Simulation summary

- Ga2Si2O7 (P2_1/c, #14), (010) surface plane, 9.4 Å thick film: r²SCAN E_vac − E_VBM 8.09 eV
- NbTaAl2O8 (Cm, #8), V_Al[0] center (site 1 of 2), cell size N_atoms = 36: GGA-PBEsol total spin moment per cell 3 μ_B, maximum site-projected spin moment 0.448 μ_B
- FeAl2 (Fd-3m), neutral Al-on-Fe antisite, 24-atom cell: LAK N(E) within ~0.4 eV of EF 0.578 states/eV per atom
- BiMg2Li2As (P-4m2, #115), In_Mg center, on 1 of 8 sublattice sites: r²SCAN unit-cell parameter a 4.585 Å, lattice parameter c 6.549 Å, average of the 10 shortest interatomic distances from the doping site 3.109 Å, volume change per atom 2.100 %
- Ni5Ge (Cmme), (110) surface, 6.0 Å film: r²SCAN N(E) within ~0.2 eV of EF 1.099 states/eV per atom, spin polarization near EF -57.46 %, maximum site-projected spin moment 0.818 μ_B
- InSnSbTe4 (R3m, #160), nanosheet, 1L: rev-vdW-DF2 (remark: doubtful) E_vac − E_VBM 5.35 eV
- Ti5NbC6 (P2/m, #10), V_C[0] center (site 1 of 4), 24-atom supercell, referenced to the pure elements: HSE (remark: doubtful: it includes the strain energy of another functional's geometry) formation energy 1.17 eV
- CuPtLa2Mg4 (Amm2, #38): M11-L N(E) within ~0.4 eV of EF 0.536 states/eV per atom
- Ca4Sb2N (I4/mmm, #139), (100) surface plane, 11.8 Å thick film: LDA (remark: doubtful: it includes the strain energy of another functional's geometry) surface energy 0.85 J m⁻²
- FeInB2O6 (R-3, #148): HSE (remark: not the ground state) calculated widest band gap in the vicinity of the Fermi level 3.570 eV, calculated energy separation between the highest filled and lowest empty states 3.570 eV, maximum site-projected spin moment 4.248 μ_B
- Sn2CaRb2Se4 (C2/m, #12): GGA-PBEsol ΔEf -1.05 eV per atom
- Co2Ir4MoTa (Pm, #6): GGA-PBEsol N(E) within ~0.4 eV of EF 0.677 states/eV per atom, mixing energy relative to TaIr2Co and MoIr2Co in the Ama2 structure -5.142 meV/atom
- ZnAg2SiS2Se2 (P1, #1): HSE calculated bandgap energy 1.89 eV
- AlZr2N (R-3m, #166), (11-20) surface plane, 9.6 Å thick film: r²SCAN mean nearest-neighbour distance 2.372 Å, film thickness measured between the outermost atomic centers 8.038 Å, minimum nearest-neighbour distance 2.115 Å
- Mo3S2Se4 (Cm, #8), nanosheet, 1L: HISS (remark: doubtful) conduction band minimum below the vacuum level 3.84 eV
- Sn2Zn2GeO8 (C2/m, #12), (100) surface plane, 10.4 Å thick film: MACE-MPA-0 (machine-learned potential) surface energy 0.26 J m⁻²
- HfTaAl4 (F-43m), Sc substituting for Hf, 1 in 4: r²SCAN N(E) within ~0.4 eV of EF 0.391 states/eV per atom
- Pt2NiGe4 (R-3m): GGA-PBEsol N(E) within ~0.2 eV of EF 0.370 states/eV per atom
- Ga3Al2As5 (I-4m2), (100) surface, 8.0 Å film: r²SCAN E_vac − E_VBM 5.38 eV
- SrCaAg (C2/m), (001) surface, 7.2 Å film: HSE work function φ 2.78 eV
- In3Ca4 (R-3, #148), (10-10) surface plane, 8.3 Å thick film: r²SCAN surface energy 0.69 J m⁻²
- stannite-type CdCu2GeTe4, Cr_Cu center, on 1 of 8 sublattice sites: PBEsol+DMFT largest lasting magnetic moment of any d shell in the paramagnetic regime 4.670 μ_B, max. d-shell μ_inst 4.708 μ_B
- CuYSTe (P2_1/c, #14), (010) surface plane, 3.7 Å thick film: HSE calculated Eg^dir 2.637 eV
- LuGaB2O5N (P1), far pair: r2SCAN+D3(BJ)-ATM (remark: doubtful: it includes the strain energy of another functional's geometry) pair binding energy (negative = bound) -0.017 eV
- altaite (lead telluride), Ti_Pb center, on 1 of 16 sublattice sites: DD-RSH-CAM total spin moment per cell 2 μ_B, maximum site-projected spin moment 1.632 μ_B
- IrB3 (P-6m2, #187), (11-20) surface plane, 8.7 Å thick film: r2SCAN+D3(BJ)+SOC surface energy 2.39 J m⁻²
- NaKRb4Sb2 (P-6m2, #187), As_Sb center (next to 3 K and 8 Rb), on 1 of 8 sublattice sites: HSE substitutional energy 0.37 eV
- Pb7Se6Te (R-3m, #166), Se_Pb[0] center (site 3 of 4), 42-atom supercell, referenced to the pure elements: HSE formation energy 2.78 eV
- InSb5Te9 (Cm, #8): HSE06+D3 cell volume per atom 32.0 Å^3/atom
- Pd2Ti, film, in (001) orientation,, about 9 Å thick, with cobalt in place of the outermost palladium: r²SCAN (remark: doubtful) N(E) within ~0.2 eV of EF 0.588 states/eV per atom, spin polarization near EF -11.36 %, maximum site-projected spin moment 1.559 μ_B
- ScY4S4 (I4/m, #87), In_Sc center, on 1 of 4 sublattice sites: BEEF-vdW N(E) within ~0.4 eV of EF 0.544 states/eV per atom
- Ga3NP2 (Imm2, #44), (010) surface plane, 10.9 Å thick film: GW (G0W0 from r2SCAN) calculated Eg^dir 1.648 eV